Calculated properties

Formula; System; Method; Remark; Reaction threshold energy from thermochemistry at 0 K [eV]
gas-phase ion-pair formation e⁻ + c-C4H3F5 → C4H3F4⁺ (SMILES F[C]1CC(F)C1(F)F) + F⁻ + e⁻; parent molecule: 1,1,2,2,3-pentafluorocyclobutane; B2GP-PLYP-D3(BJ)//ωB97X-D3(BJ); not checked against measurements; 10.21
gas-phase ion-pair formation e⁻ + ZrCl3(dmp) → ZrCl2(dmp)⁺ + Cl⁻ + e⁻; dmp: 3-dimethylaminopropyl; PBE0-D3(BJ)//ωB97X-D3(BJ); not checked against measurements; 6.91
ScCl3⁻ formation from gaseous ScCl3(NH3) by electron-induced dipolar dissociation with loss of NH3⁺; -; ωB97M-V//ωB97X-D3(BJ); not checked against measurements; 9.76
formation of the loosely bound complex CHF2CH2⁻ and a free F atom by DEA to CH2FCHF2 in the gas phase; parent molecule: 1,1,2-trifluoroethane; CCSD(T)//ωB97X-D3(BJ); not checked against measurements; 2.79
gas-phase dissociative electron attachment e⁻ + phenol → OPh⁻ + H; -; B2GP-PLYP-D3(BJ)//ωB97X-D3(BJ); not checked against measurements; 1.37
gas-phase S⁺ formation via e⁻ + BaS → Ba + S⁺ + 2e⁻; -; CCSD(T)//ωB97X-D3(BJ); not checked against measurements; 14.48
gas-phase dissociative ionization e⁻ + HfCp2Cl → HfCp2⁺ + Cl + 2 e⁻; -; PBE0-D3(BJ)//ωB97X-D3(BJ); not checked against measurements; 10.67
the gas-phase dissociative electron attachment e⁻ + GeMe2(NH2)2 → GeMe2(NH2) + NH2⁻; -; PBE0-D3(BJ)//ωB97X-D3(BJ); not checked against measurements; 3.05